crystal & space group & system & theory & surface energy σ [J/m2] \\
\hline
Mg3Pt5B & P63/mcm & (20-21) surface & r2SCAN & 1.1 \\
cubic Be$_4$Se$_3$S & No. 215 & (211) surface & r2SCAN & 0.9 \\
orthorhombic Ti$_{11}$N$_{13}$ & No. 69 & (100) surface & r2SCAN & 0.9 \\
orthorhombic VW & No. 74 & (110) surface & r2SCAN & 3.5 \\